Computed values

| Formula | Symmetry | Case | Method | Result |
|---|---|---|---|---|
| Ga16Mo7SeO48 | No. 69 | - | r2SCANh | formation energy -1.92 eV per atom |
| RbLaW2O8 | C2/m | neutral O vacancy, O-rich | r2SCAN meta-GGA | formation energy 5.15 eV |